DFT results

Crystal	Symmetry	Theory	11 component of the elastic stiffness tensor in Voigt notation [GPa]	12 component of the elastic stiffness tensor in Voigt notation [GPa]	13 component of the elastic stiffness tensor in Voigt notation [GPa]	33 component of the elastic stiffness tensor in Voigt notation [GPa]	44 component of the elastic stiffness tensor in Voigt notation [GPa]	14 component of the elastic stiffness tensor in Voigt notation [GPa]
Bi₃TeS₂	P-3m1	r2SCAN+rVV10	82.8	26.9	22.5	29.5	17.7	10.5